| crystal | symmetry | system | method | conduction band minimum below the vacuum level [eV] |
|---|---|---|---|---|
| H2LiN | C2/c | two-dimensional crystal, layer count 3 | MVS | 1.01 |